Formula; Symmetry; Case; Theory; Remark; Result
CsGeI2Br; Pmmm; -; GLLB-SC; -; CBM effective mass 0.25 m_0
NaCl-type barium monoselenide; -; biaxial ε_∥ = +2.4%, (001) plane; rev-vdW-DF2; -; lowest optical phonon frequency at Γ (imaginary shown as negative) 88.96 cm⁻¹
NaReO4; I41/a; on the lattice of AgReO4; PBEsol0; -; calculated E_g^dir 5.981 eV
cubic perovskite caesium magnesium fluoride; -; -; HSE06@PBE; -; calculated E_g^dir 9.050 eV
AsBiGaIn; R3m, no. 160; -; LDA; without LO-TO splitting; highest-frequency Γ mode without LO–TO splitting 240 cm⁻¹
H2KNaTe2; Pm, no. 6; -; WC; -; CBM effective mass 0.30 m_0
α-AuTi3; Pm-3m, no. 221; -; r²SCAN; -; "D(E) averaged from about 0.2 eV below to about 0.2 eV above E_F 1.466 states/eV per atom; Voigt–Reuss–Hill shear modulus 23.19 GPa; VRH Young's modulus 66.03 GPa; elastic modulus C11 180.7 GPa; elastic modulus C12 125.7 GPa; elastic modulus C44 20.68 GPa"
C3GeSn4; R3m, no. 160; -; WC; -; calculated energy gap 0.00 eV
CHfN3Zr3; Amm2, no. 38; -; PBEsol; -; "a-axis lattice constant 3.227 angstrom; length of lattice vector b 6.473 angstrom; lattice parameter c 9.136 angstrom; theoretical density 8.809 g/cm³; mean NN distance 2.266 angstrom; shortest center-to-vertex distance in the N coordination polyhedron 2.258 angstrom"
HfTa2C3; Immm; +2.25% biaxial strain in the (001) plane; SevenNet-l3i5 (machine-learned potential); -; "strain energy 19.23 meV per atom; direction-averaged in-plane stress σ_ip (positive for tension) 11.49 GPa"
RbNaH2O2; Pm; -; PBE; doubtful; hole conductivity effective mass (directional harmonic mean) 1.954 m_0
ordered ZnS0.5Se0.5; P3m1, no. 156; -4.5% biaxial strain in (0001), no Poisson relaxation; PBE0; -; calculated energy gap 3.15 eV